HSE06 run on zinc-blende AlP [F-43m], vacancy on P's site, charge +3 (remark: a lower structure may have been missed; this charge state may not be the stable one) finished: aluminum–vacancy separation for the 4 closest aluminum atoms = 2.94 Å